Computed values

compound; system; method; bond length from Ti to the ligand's phenolic O [Å]; bond length from Ti to hydroxide [Å]; shortest bond length from Ti to water [Å]; longest bond length from Ti to water [Å]
aqueous [Ti(C6H5O)(OH)(H2O)4]²⁺; "octahedral, singlet, ligand bound by 1 phenolic O; ligand, in any protonation state: phenolate"; B3LYP-D4/C-PCM with no outer waters; 1.763; 1.789; 2.075; 2.146